Calculated properties

## low-density amorphous InGaZnO4 (5.53 g/cm³), O atom (bonded to 1 In, 1 Ga and 1 Zn; 2.48 Å from the defect) at an O vacancy holding one H (charge -1; as H on metal; the missing O was bonded to 1 In, 1 Ga and 2 Zn; nearest metals Ga at 1.9 Å, Zn at 2.0 Å, In at 2.2 Å, Zn at 2.7 Å and Ga at 3.5 Å)
r²SCAN results
remark: not checked against measurements; a learned potential made the glass; it may ionize in a larger cell; metals trap two of the electrons, and in HSE06 such forms are almost never as stable as charge +1; without the cell's charged background, about 0.2 eV higher per unit of positive charge; with the core hole its sign may differ
O 1s XPS binding energy shift (initial-state approximation) referenced to the mean of all O sites in the defect-free film: -0.04 eV
initial-state O 1s core-level binding energy shift relative to the same atom in the defect-free structure: 0.33 eV